KClO4 (Cmcm) by PBE → volumetric mass density 2.05 g/cm³, decomposition energy (negative if stable) 32 meV per atom, E<sub>coh</sub> 3.10 eV/atom; vs experiment: KClO4 (rhombic, Pnma): density = 2.52 g/cm³ (283 K)
ScCo2Si2 (Pbcm) by r2SCAN → magnetic moment per atom 0.00 μB/atom
Cs<sub>2</sub>MnCl<sub>6</sub> (Fm-3m, no. 225) by r2SCAN+U+rVV10 → largest atom-resolved magnetic moment 3.17 μB, saturation magnetization 0.00 T, FM stabilisation energy against the most favourable competing order -2 meV per magnetic atom
sulvanite-type Cu<sub>3</sub>TaSe<sub>4</sub> by r2SCAN → magnetic moment per atom 0.00 μB/atom
TiBH (R-3m, no. 166) by PBE → magnetic moment per atom 0.00 μB/atom
Ba<sub>2</sub>BiAt (Fd-3m, no. 227) by r2SCAN+rVV10 → atomic volume 47.5 Å³ per atom
Rb<sub>2</sub>ZnPdF<sub>6</sub> (I4/m, no. 87) by r2SCAN → ΔH<sub>f</sub> -2.44 eV/atom
Ta<sub>3</sub>C<sub>2</sub> (R-3m, no. 166) by PBE → magnetic moment per atom 0.00 μB/atom